With DFT (LDA), we obtain for RuRh4Al5 [P4/mmm, no. 123] (remark: doubtful: it includes the strain energy of another functional's geometry) a ΔHf of -1.0 eV/atom. With hybrid DFT (HSE06), we obtain for YInSn [P3m1, no. 156] (remark: doubtful: it includes the strain energy of another functional's geometry) a ΔHf of -0.5 eV/atom. Calculations on ScAgTe2O8 [Cmmm, no. 65] with DFT (LDA) (remark: doubtful: it includes the strain energy of another functional's geometry) yield a ΔHf of -1.6 eV/atom. With DFT-PBEsol, we obtain for HfZrNiGeSi [Cm, no. 8] a ΔHf of -0.9 eV/atom. Calculations on Sc4CuAu3Ga4 [Pm] with DFT (r2SCAN) yield a ΔHf of -0.8 eV/atom. Calculations on Pd8SnSb2 [C2/m] with BEEF-vdW (remark: doubtful: it includes the strain energy of another functional's geometry) yield a ΔHf of -0.4 eV/atom. Calculations on Cs3KAg4F12 [P422, no. 89] with DFT (LDA) (remark: doubtful: it includes the strain energy of another functional's geometry) yield a ΔHf of -2.1 eV/atom. With hybrid DFT (HSE06), we obtain for CsRbLi2Mo2O8 [P3] a ΔHf of -2.2 eV/atom. Calculations on Co2TiSnO6 [R3, no. 146] with DFT (r2SCAN) yield a ΔHf of -2.0 eV/atom. Calculations on B7N5P2 [R3m, no. 160] with PBEsol+D3(BJ) (remark: doubtful: it includes the strain energy of another functional's geometry) yield a ΔHf of -0.7 eV/atom. With PET-OMat-S (machine-learned potential), we obtain for Ta5Nb4Pt [P4/mmm, no. 123] a ΔHf of -0.1 eV/atom. With DFT (r2SCAN), we obtain for BaZrWN4 [P21/m, no. 11] a ΔHf of -1.1 eV/atom. With r2SCAN+rVV10, we obtain for CoCuCrS4 [P222, no. 16] (remark: doubtful) a ΔHf of -0.5 eV/atom. With SOGGA, we obtain for Sc4InAl [P-6m2, no. 187] (remark: doubtful: it includes the strain energy of another functional's geometry) a ΔHf of -0.4 eV/atom. Calculations on Y6RhZn5 [Cmmm, no. 65] with DFT (r2SCAN) yield a ΔHf of -0.5 eV/atom. With SevenNet-l3i5+D3(BJ) (machine-learned potential), we obtain for BaSe2O5 [C2/c, no. 15] a ΔHf of -1.5 eV/atom. With revTPSS, we obtain for Pt2CoPdNi12 [Fmm2, no. 42] (remark: doubtful: it includes the strain energy of another functional's geometry) a ΔHf of 0.0 eV/atom. Calculations on Na5SbO5 [C2/m] with DFT-PBEsol yield a ΔHf of -1.6 eV/atom. Calculations on Sc5Sb4S [I4/mmm, no. 139] with hybrid DFT (HSE06) (remark: doubtful: it includes the strain energy of another functional's geometry) yield a ΔHf of -1.3 eV/atom. With r2SCAN+rVV10, we obtain for Ag2PbMnCl6 [R-3] a ΔHf of -1.2 eV/atom. With SevenNet-l3i5 (machine-learned potential), we obtain for AuAl8 [I4/mmm, no. 139] a ΔHf of 0.0 eV/atom. Calculations on Bi2MoO6 [C2/m] with DFT (r2SCAN) yield a ΔHf of -1.8 eV/atom. Calculations on BaMg6Al2 [P4/mmm] with r2SCAN-L yield a ΔHf of -0.1 eV/atom. Calculations on GdNi4In [F-43m, no. 216] with DFT-PBEsol yield a ΔHf of -0.4 eV/atom.